[rev-vdW-DF2] H-terminated Si(110) (apart from the reaction site), band of the antisymmetric Si-H stretch of SiH2 bonded to Cl and Ge (one mode per cell) at the reacting site after the step SiH2Cl2(g) → SiH2Cl* + Cl* (at two bonded surface atoms (bare Ge and bare Ge)), slab model with a cell area of 1.3 nm² (remark: the product may have lower forms): harmonic frequency ω = 2174 cm-1
[HSE06 at r²SCAN's lattice] sapphire (aluminium oxide), missing oxygen atom adjacent to carbon substituting for oxygen (v_{O}–C_{O}), charge 0, C1 symmetry, local vibrational mode: the highest of 2 (remark: its lab check passed, but had no case like this): harmonic frequency ω = 1061 cm-1
[RPBE at r²SCAN's lattice] 4H-carborundum in P6₃mc, hydrogen at an interstitial site adjacent to a silicon-on-carbon antisite defect (Hᵢ–Si_{C}), 4H polytype, charge -1, Cs symmetry, local vibrational mode: the 2nd highest of 3: harmonic frequency ω = 1427 cm-1
[r²SCAN+rVV10] α-cristobalite SiO2(101) with 4.9 single silanols per nm², band of the bend of OH bonded to Si (mixed with the motion of the slab's own bonds; the lower in wavenumber of 2 such; one mode per cell) at the reacting site before the step O-SiH2I* + H2O → O-SiH2(OH)* + HI (earlier: SiH2I2 binds at O-H and loses I as HI), 1.6 nm² cell (remark: such values missed their lab check in r2SCAN+rVV10; less sure, as it couples to atoms that were held): harmonic frequency ω = 839 cm-1
[r²SCAN+rVV10] β-Si3N4(0001) with 6.0 NH2 and 6.0 NH per nm², band of the wag of NH2 bonded to two Si (mixed with the twist of NH2 bonded to two Si; one mode per cell) at the reacting site after the step N-H* + MoCl5 → N-MoCl4* + HCl, 1.5 nm² cell (remark: such values missed their lab check in r2SCAN+rVV10; the product may have lower forms): harmonic frequency ω = 1251 cm-1, harmonic frequency with H replaced by D = 959 cm-1
[RPBE at r²SCAN's lattice] HfO2 in Pca21, interstitial H, charge -1, C1 symmetry, local vibrational mode: the 2nd highest of 3: harmonic vibrational frequency (96-site supercell, single k-point) = 1334 cm-1
[rev-vdW-DF2] AlN(101̄0) surface with each top-layer Al capped by one NH₂ and each top-layer N by one H, band of the rock of CH3 bonded to C (mixed with the rock of CH2 bonded to C and N; the 3rd highest in wavenumber of 3 such; 2 modes per cell) at the reacting site after the step N-H* + Hf(NEtMe)4 → N-Hf(NEtMe)3* + HNEtMe, slab model with a cell area of 0.9 nm² (remark: the product may have lower forms): intensity-weighted average harmonic wavenumber = 767 cm-1
[rev-vdW-DF2] clean Si0.75Ge0.25(001)-2×1, band of the rock of SiH2 bonded to two Si (mixed with the motion of the slab's own bonds; torsion of SiH2 bonded to Si; the lower in wavenumber of 2 such; one mode per cell) at the reacting site after the step Si2H6(g) → Si2H5* + H* (at the two atoms of one dimer (bare Si and bare Si)), slab model with a cell area of 2.4 nm² (remark: the product may have lower forms; less sure, as it couples to atoms that were held): harmonic frequency ω = 330 cm-1